Computed values

- Fe5Co4Pd (space group P4/mmm), +0.5% biaxial strain in the (001) plane: EAM (force field) (remark: doubtful: it relaxed to a cell whose proportions differ from the given one's by over 8%) energy difference ΔE with respect to the unstrained lattice 0.196 meV per atom, mean in-plane stress σ∥ (positive = tensile) 0.560 GPa
- RuWO₅ (space group No. 38), -0.75% isotropic strain within the (100) plane: WC density of states at the Fermi level 0.250 states/eV per atom
- AgP2 (space group P21/c): PBE+D3(BJ) theoretical smallest direct gap 0.642 eV
- LuIn₃ (space group No. 221): PET-OMAD-S (machine-learned potential) Hill shear modulus 19.61 GPa, Hill Young's modulus EH 53.28 GPa, elastic stiffness coefficient c11 80.59 GPa, elastic stiffness coefficient c12 53.88 GPa, elastic stiffness coefficient c44 25.37 GPa, Voigt-Reuss-Hill Poisson ratio ν_VRH 0.358